| Formula | Symmetry | System | Functional | Remark | Result | experiment |
|---|---|---|---|---|---|---|
| L12 FePd$_{3}$ | - | - | G0W0@PBEsol | - | lifetime of electrons at 2 eV by G0W0 from PBEsol 2.7 fs; inelastic mean free path of electrons at 2 eV by G0W0 from PBEsol 2.8 nm; inelastic mean free path of electrons at 5 eV by G0W0 from PBEsol 1.7 nm; lifetime of holes at 2 eV by G0W0 from PBEsol 3.2 fs; inelastic mean free path of holes at 2 eV by G0W0 from PBEsol 0.9 nm; ratio of majority to minority electrons' paths at 2 eV by G0W0 from PBEsol 6.4 | - |
| Mg2HgTe3 | Cc | - | G0W0 with spin-orbit coupling | - | theoretical band gap 2.27 eV | - |
| Ta3Be2 | P4/mbm | - | derived from Eliashberg theory (on r2SCAN's linear response, with PBEsol's spin-orbit correction) | - | depairing current density without defects 25 MA/cm² | - |
| Ag2ZnGeS4 | Pc | - | DFT-HSE06 | - | theoretical band gap 2.30 eV | Ag2ZnGeS4 (tetragonal, I-42m): band gap 2.5 eV |
| AgZn2InTe4 | I-42m | - | HSE06+D3 | - | magnetic moment 0.00 μB/atom | - |
| RhB | P63/mmc | - | G0W0@r2SCAN | - | lifetime of electrons at 2 eV by G0W0 11.7 fs; inelastic mean free path of electrons at 2 eV by G0W0 10.1 nm; inelastic mean free path of electrons at 5 eV by G0W0 1.8 nm; lifetime of holes at 2 eV by G0W0 19.5 fs; inelastic mean free path of holes at 2 eV by G0W0 5.5 nm | - |
| CeTh3O8 | R-3m | - | r2SCAN+rVV10 | - | formation energy -4.12 eV/atom | - |
| Hg$_{2}$MgTe$_{3}$ | Imm2 | temperature: 300 | DFT-r2SCAN | - | lattice thermal conductivity along c at 300 K by the Boltzmann equation in r2SCAN 0.80 W/(m K) | - |
| MnSe$_{7}$Y$_{4}$ | Cm | - | DFT-r2SCAN | - | magnetic moment 0.00 μB/atom | - |
| BeHgSe$_{2}$ | I$\bar{4}$2d | temperature: 300, mass of: Hg, mass: 112.4 | Boltzmann equation in r2SCAN, with Hg's mass set to 112.4 | - | share of the lattice thermal conductivity that is tunnelling between modes at 300 K by the Boltzmann equation in r2SCAN, with one element's mass changed 7.00 %; share of the heat-carrying phonons' scattering that is by four-phonon collisions at 300 K by the Boltzmann equation in r2SCAN, with one element's mass changed 25.0 %; free path beyond which half of the heat is carried at 300 K by the Boltzmann equation in r2SCAN, with one element's mass changed 80.3 nm; lattice thermal conductivity along a at 300 K by the Boltzmann equation in r2SCAN, with one element's mass changed 2.24 W/(m K); lattice thermal conductivity along b at 300 K by the Boltzmann equation in r2SCAN, with one element's mass changed 2.24 W/(m K); lattice thermal conductivity along c at 300 K by the Boltzmann equation in r2SCAN, with one element's mass changed 1.95 W/(m K) | - |
| F$_{11}$Hf$_{2}$La | Ibam | - | DFT-HSE06 | - | theoretical least direct gap 9.14 eV | - |
| GaLiSTe | I2$_{1}$2$_{1}$2$_{1}$ | temperature: 300, mass of: Li, mass: 107.9 | Boltzmann equation in r2SCAN+rVV10, with Li's mass set to 107.9 | - | share of the lattice thermal conductivity that is tunnelling between modes at 300 K by the Boltzmann equation in r2SCAN, with one element's mass changed 3.28 %; share of the heat-carrying phonons' scattering that is by four-phonon collisions at 300 K by the Boltzmann equation in r2SCAN, with one element's mass changed 10.2 %; free path beyond which half of the heat is carried at 300 K by the Boltzmann equation in r2SCAN, with one element's mass changed 103.0 nm; lattice thermal conductivity along a at 300 K by the Boltzmann equation in r2SCAN, with one element's mass changed 2.61 W/(m K); lattice thermal conductivity along b at 300 K by the Boltzmann equation in r2SCAN, with one element's mass changed 2.61 W/(m K); lattice thermal conductivity along c at 300 K by the Boltzmann equation in r2SCAN, with one element's mass changed 2.97 W/(m K) | - |
| Ge$_{3}$LiSbTe$_{5}$ | Cm | - | DFT-r2SCAN | - | formation energy -0.21 eV/atom | - |
| Hf3Nb2B6 | Cmmm | (131) surface | DFT-r2SCAN | - | surface energy 2.96 J/m2 | - |
| Ge3P4 | I-42m | - | DFT-r2SCAN | - | magnetic moment 0.00 μB/atom | - |
| Al2TeSe4 | I4/m | - | DFT-HSE06 | - | lattice thermal conductivity in its best direction at 300 K by the Boltzmann equation in HSE06 5.14 W/(m K) | - |
| phenacite (beryllium silicate) | - | - | DFT-r2SCAN | - | lattice thermal conductivity in its best direction at 300 K by the Boltzmann equation in r2SCAN 80.45 W/(m K) | - |
| Fe$_{4}$Mn$_{3}$O$_{24}$P$_{6}$ | P$\bar{1}$ | - | r2SCAN+U | - | theoretical least direct gap 1.79 eV | - |
| BiCaCl$_{6}$K | P$\bar{3}$1c | (0001) facet | DFT-r2SCAN | may be polar | surface energy 0.31 J/m2 | - |
| GeLiSbTe$_{3}$ | P3m1 | - | DFT-r2SCAN | - | density 5.72 g/cm³; energy above competing phases 49 meV/atom; cohesive energy 2.80 eV/atom | - |
| AgInMgSe$_{3}$ | Cm | - | Boltzmann equation in r2SCAN+rVV10 | - | share of the lattice thermal conductivity that is tunnelling between modes at 300 K by the Boltzmann equation in r2SCAN 7.00 %; ratio of the best direction's lattice thermal conductivity to the worst's at 300 K by the Boltzmann equation in r2SCAN 1.55; lattice thermal conductivity in its worst direction at 300 K by the Boltzmann equation in r2SCAN 0.98 W/(m K); mean width of the phonons, as a share of their frequency, at 300 K by the Boltzmann equation in r2SCAN 4.80 %; mean lattice thermal conductivity at 300 K by the Boltzmann equation in r2SCAN 1.19 W/(m K) | - |
| Cd$_{3}$LaRh | P2$_{1}$/m | - | DFT-r2SCAN | - | London penetration depth without defects in r2SCAN, with any correction for spin-orbit coupling 75 nm; coherence length without defects in r2SCAN, with any correction for spin-orbit coupling 2501 nm; product of λ and the phonons' mean square energy in r2SCAN, with any correction for spin-orbit coupling 42 meV²; logarithmic mean energy of the phonons that couple in r2SCAN, with any correction for spin-orbit coupling 8.2 meV | - |
| CaSO$_{3}$ (calcium sulfite) | R$\bar{3}$ | - | DFT-r2SCAN | - | shear modulus 15 GPa; Young's modulus 42 GPa | - |
| ErAG garnet | - | - | an estimate of Ce³⁺'s light (r2SCAN+U ΔSCF and a learned potential's force constants) | - | estimated Stokes shift of Ce³⁺ 0.24 eV; estimated width of each of Ce³⁺'s two emission bands at 300 K 212 meV | - |